First-principles data

Calculations on substitutional titanium on the zirconium site in m-zirconia (charge +2, spin 1, about C1 symmetry, nucleus: Zr with 7 O at 2.02 to 2.33 Å, 2.33 Å from the atom with the most spin) with DD-PBE0 on HSE06 geometries (remark: not checked against measurements; a lower, rearranged state exists) yield a ⁹¹Zr quadrupole coupling constant CQ of 29.9 MHz.